{"compound": "rhombohedral Hf3Be4C5", "space_group": "R-3m", "method": "DFT-r2SCAN", "ΔHf [eV/atom]": -0.65}
{"compound": "pyrite PtN2", "method": "DFT-HSE06", "ΔHf [eV/atom]": 0.45}
{"compound": "trigonal Bi2Ti3O9", "space_group": "P3c1", "method": "r²SCANh", "ΔHf [eV/atom]": -2.56}
{"compound": "Zn3BeAl8O16", "space_group": "P63mc", "method": "DFT-r2SCAN", "ΔHf [eV/atom]": -2.97}
{"compound": "cubic ReRuSi2", "space_group": "Fm-3m", "method": "DFT-PBEsol", "ΔHf [eV/atom]": -0.46}
{"compound": "cubic Tb2Ni2O7", "space_group": "Fd-3m", "method": "r²SCAN+U", "ΔHf [eV/atom]": -2.21}
{"compound": "FeSi-type RhSn", "method": "DFT-r2SCAN", "ΔHf [eV/atom]": -0.46}
{"compound": "monoclinic Na2PrAsSe2S2", "space_group": "P2_1", "method": "r²SCAN+rVV10", "ΔHf [eV/atom]": -1.32}